1. osmium disilicide (OsSi2) (C2/m, #12): PBEsol calculated density 9.75 g cm⁻³, energy relative to competing phases 27 meV atom⁻¹, DOS at the Fermi level 0.13 per eV per atom; vs measured: OsSi2 (orthorhombic, Cmce): density 9.66 g/cm³